Calculations on Si8CGe7 (Amm2, No. 38) (uniaxial strain ∥ [100]: +1%) with DFT-r2SCAN yield a first-shell Si bond distance (max.) of 2.419 Å and an average Poisson strain of -0.198 %.
With DFT-PBEsol, we obtain for Pt5NiSi3 (Amm2) (-3% biaxial strain in the (001) plane) a first-shell Si bond distance (max.) of 2.793 Å and a lattice strain Δd/d0 of the (001) planes of 5.271 %.
With DFT-PBEsol, we obtain for ordered Ge0.5Si0.5O2 (Cmmm, No. 65) (uniaxial strain ∥ [100]: -0.75%) a first-shell Si bond distance (max.) of 1.803 Å and an average Poisson strain of 0.101 %.
With DFT-r2SCAN, we obtain for YbSi (Cmcm, No. 63) (uniaxial strain ∥ [100]: -0.8%) a first-shell Si bond distance (max.) of 2.425 Å and an average Poisson strain of 0.181 %.
With DFT-PBEsol, we obtain for ordered Ge0.25Si0.75 (Cm, No. 8) (uniaxial strain ∥ [100]: -1.5%) a first-shell Si bond distance (max.) of 2.405 Å and an average Poisson strain of 0.325 %.
With DFT-PBE, we obtain for PbSi3Ge4 (Amm2) a first-shell Si bond distance (max.) of 2.539 Å.
Calculations on Sn2GeSi (Pmm2) (+1% biaxial strain in the (001) plane) with DFT (LDA) yield a first-shell Si bond distance (max.) of 2.588 Å and a lattice strain Δd/d0 of the (001) planes of -0.924 %.
Calculations on CoNi2Si6 (Immm, No. 71) ((001)-plane biaxial strain: -1.5%) with DFT-PBEsol yield a first-shell Si bond distance (max.) of 2.325 Å and a lattice strain Δd/d0 of the (001) planes of 1.096 %.
Calculations on ZrSi2O6 (C2, No. 5) (uniaxial strain ∥ [100]: -2%) with DFT-PBE yield a first-shell Si bond distance (max.) of 1.641 Å and an average Poisson strain of 0.577 %.
Calculations on SiSe2 (Ibam, No. 72) ((100)-plane biaxial strain: +0.75%) with PBE+D3(BJ) yield a first-shell Si bond distance (max.) of 2.299 Å and a lattice strain Δd/d0 of the (100) planes of -0.414 %.
Calculations on FeNiSi2 (Pmn2_1, No. 31) with DFT-PBEsol yield a first-shell Si bond distance (max.) of 2.576 Å.
Calculations on ScVSi2 (Pmn2_1, No. 31) with DFT-PBE yield a first-shell Si bond distance (max.) of 2.981 Å.